## organosilicate glass (SiCOH) with one methyl group to each Si (modelled as Si22C22O33H66), reaction Si-CH3 + H2 → Si-H + CH4 of one molecule with one Si-CH3 bond, at one 1.85 Å bond picked as typical, with the attacked Si bonded to 3 O and 1 C, and the leaving C to 3 H and 1 Si at angles of 110°, 111° and 112° to the bond, in the product
r2SCAN+rVV10 results
remark: the glass is a bond-switching model
distance from the attacked Si to the molecule's attacking H: 1.48 Å

## carbon-doped oxide (SiCOH) with one CH3 for every three Si (amorphous Si30C10O55H30 model), reaction Si-CH3 + H2 → Si-H + CH4 of one molecule with one Si-CH3 bond, post-reaction structure, single representative site, starting from Si-C length 1.83 Å, attacked Si coordination 3 O + 1 C, leaving C coordination 3 H + 1 Si, angles at C of 109, 111 and 113 deg to the bond
r2SCAN+rVV10 results
remark: the glass is a bond-switching model
distance from the attacked Si to the molecule's attacking H: 1.47 Å

## a-SiO2 with OH:Si = 1:6 (Si36O75H6 cell), reaction Si-OH + H2 → Si-H + H2O of one molecule with one Si-OH bond, at one 1.6 Å bond picked for a low product, with the attacked Si bonded to 4 O, and the leaving O to 1 H and 1 Si at an angle of 118° to the bond, in the product
r2SCAN+rVV10 results
remark: the glass is a bond-switching model
distance from the attacked Si to the molecule's attacking H: 1.46 Å

## OSG network (SiCOH) of composition Si27C18O45H54 with 1.5 silicon atoms per CH3 group, reaction Si-CH3 + H2 → Si-H + CH4 of one molecule with one Si-CH3 bond, at one 1.84 Å bond picked for a low product, with the attacked Si bonded to 3 O and 1 C, and the leaving C to 3 H and 1 Si at angles of 107°, 112° and 113° to the bond, in the product
r2SCAN+rVV10 results
remark: the glass is a bond-switching model
distance from the attacked Si to the molecule's attacking H: 1.47 Å